DFT results

1. reactant complex of the gas-phase oxidative addition Ru(Me-amd)2(CO) + CH3OH → RuH(Me-amd)2(CH3O)(CO), singlet; Me-amd: N,N'-dimethylacetamidinate: ωB97X-D3(BJ) O-H distance (bond that the reaction breaks) 0.97 Å, O-H Mayer bond order (bond that the reaction breaks) 0.93, Ru-O distance (bond that the reaction forms) 2.23 Å, Ru-O Mayer bond order (bond that the reaction forms) 0.28, Ru-H distance (bond that the reaction forms) 2.48 Å, Ru-H Mayer bond order (bond that the reaction forms) 0.04
2. vapor-phase abstraction reaction of Si(CH3)4 with oxygen atoms producing Si(CH2)(CH3)3 and OH: ωB97X-D3(BJ) O-H distance (new bond in the second product) 0.98 Å, O-H Mayer bond order (new bond in the second product) 0.99, Hirshfeld charge on the O in the second product -0.17 e